Simulation summary

DFT-r2SCAN run on CaLa2Zn (P4/mmm) finished: elastic constant C11 = 48.8 GPa, elastic constant C12 = 22.3 GPa, elastic constant C13 = 17.0 GPa, elastic constant C33 = 25.7 GPa, elastic constant C44 = 22.3 GPa, elastic constant C66 = 19.0 GPa